* LaFeSi2 (R-3m, no. 166): r²SCAN Bader partial charge averaged over La sites 1.40 e, Bader partial charge averaged over Fe sites -0.41 e, Bader partial charge averaged over Si sites -0.49 e
* Ba3Y2MoO9 (Immm, no. 71): r²SCAN Bader partial charge averaged over Ba sites 1.59 e, Bader partial charge averaged over Y sites 2.18 e, Bader partial charge averaged over Mo sites 2.88 e, Bader partial charge averaged over O sites -1.34 e
* Ba2CuO4 (I4/mmm, no. 139): r²SCAN Bader partial charge averaged over Ba sites 1.55 e, Bader partial charge averaged over Cu sites 1.39 e, Bader partial charge averaged over O sites -1.12 e
* KCe2Br6 (C2/m, no. 12): r2SCAN+U Bader partial charge averaged over K sites 0.87 e, Bader partial charge averaged over Ce sites 1.82 e, Bader partial charge averaged over Br sites -0.75 e
* Hf3Pd4Al (P4/mmm, no. 123): r²SCAN Bader partial charge averaged over Hf sites 1.53 e, Bader partial charge averaged over Pd sites -1.48 e, Bader partial charge averaged over Al sites 1.33 e
* rhombohedral gadolinium oxide fluoride: r²SCAN Bader partial charge averaged over Gd sites 2.22 e, Bader partial charge averaged over O sites -1.38 e, Bader partial charge averaged over F sites -0.84 e
* HgIn4As4Se (R3m, no. 160): r2SCAN+rVV10 Bader partial charge averaged over Hg sites 0.33 e, Bader partial charge averaged over In sites 0.86 e, Bader partial charge averaged over As sites -0.79 e, Bader partial charge averaged over Se sites -0.61 e
* C6H6S6 (P2_1/c, no. 14): r2SCAN+rVV10 Bader partial charge averaged over C sites -0.19 e, Bader partial charge averaged over H sites 0.11 e, Bader partial charge averaged over S sites 0.08 e
* Zr(HPO4)2·H2O (P2_1/c, no. 14): r2SCAN+rVV10 Bader partial charge averaged over Zr sites 2.83 e, Bader partial charge averaged over H sites 0.64 e, Bader partial charge averaged over P sites 3.90 e, Bader partial charge averaged over O sites -1.47 e
* La5Sn2NTe (P4/mmm): r2SCAN+rVV10 Bader partial charge averaged over La sites 1.42 e, Bader partial charge averaged over Sn sites -1.90 e, Bader partial charge averaged over N sites -1.81 e, Bader partial charge averaged over Te sites -1.50 e
* PbCuAs2O7 (P2_1/c, no. 14): r2SCAN+U Bader partial charge averaged over Pb sites 1.56 e, Bader partial charge averaged over Cu sites 1.29 e, Bader partial charge averaged over As sites 2.82 e, Bader partial charge averaged over O sites -1.21 e
* KAgBr4 (C2/c, no. 15): r2SCAN+rVV10 Bader partial charge averaged over K sites 0.87 e, Bader partial charge averaged over Ag sites 0.68 e, Bader partial charge averaged over Br sites -0.39 e
* RbNbOCl4 (C2, no. 5): r2SCAN+rVV10 Bader partial charge averaged over Rb sites 0.87 e, Bader partial charge averaged over Nb sites 2.59 e, Bader partial charge averaged over O sites -1.03 e, Bader partial charge averaged over Cl sites -0.61 e
* ZrFeZn4 (F-43m): r²SCAN Bader partial charge averaged over Zr sites 1.40 e, Bader partial charge averaged over Fe sites -0.07 e, Bader partial charge averaged over Zn sites -0.33 e
* NaH2ICl8 (C2/m): r2SCAN+rVV10 Bader partial charge averaged over Na sites 0.88 e, Bader partial charge averaged over H sites 0.36 e, Bader partial charge averaged over I sites 1.80 e, Bader partial charge averaged over Cl sites -0.42 e
* bavsiite (BaVSi2O7): r2SCAN+U Bader partial charge averaged over Ba sites 1.70 e, Bader partial charge averaged over V sites 2.12 e, Bader partial charge averaged over Si sites 3.34 e, Bader partial charge averaged over O sites -1.50 e
* MgTi2Rh3 (P4/mmm, no. 123): r²SCAN Bader partial charge averaged over Mg sites 1.58 e, Bader partial charge averaged over Ti sites 1.50 e, Bader partial charge averaged over Rh sites -1.53 e
* orthorhombic molybdenum digermanide: r²SCAN Bader partial charge averaged over Mo sites 0.44 e, Bader partial charge averaged over Ge sites -0.22 e
* BaSr3Bi4O12 (P1, no. 1): r²SCAN Bader partial charge averaged over Ba sites 1.58 e, Bader partial charge averaged over Sr sites 1.63 e, Bader partial charge averaged over Bi sites 2.24 e, Bader partial charge averaged over O sites -1.29 e
* Sc4SbSe2 (Cmcm): r²SCAN Bader partial charge averaged over Sc sites 1.34 e, Bader partial charge averaged over Sb sites -1.96 e, Bader partial charge averaged over Se sites -1.71 e
* KCdCrF6 (P-31c, no. 163): r2SCAN+U Bader partial charge averaged over K sites 0.92 e, Bader partial charge averaged over Cd sites 1.51 e, Bader partial charge averaged over Cr sites 2.05 e, Bader partial charge averaged over F sites -0.75 e
* Mo5Pt4 (I4/mmm): r²SCAN Bader partial charge averaged over Mo sites 0.68 e, Bader partial charge averaged over Pt sites -0.85 e
* Na3Sc2InS6 (C2/m, no. 12): r²SCAN Bader partial charge averaged over Na sites 0.86 e, Bader partial charge averaged over Sc sites 1.90 e, Bader partial charge averaged over In sites 1.47 e, Bader partial charge averaged over S sites -1.31 e
* Rb4Sc3PaSe8 (R-3m, no. 166): r2SCAN+rVV10 Bader partial charge averaged over Rb sites 0.77 e, Bader partial charge averaged over Sc sites 1.78 e, Bader partial charge averaged over Pa sites 2.04 e, Bader partial charge averaged over Se sites -1.31 e